Calculated properties

PBEsol run on Si3Ge4 [C2/m] finished: volume = 22 Å³ per atom
OFR2 run on ordered ScSb0.5As0.5 [R-3m] finished: volume = 22 Å³ per atom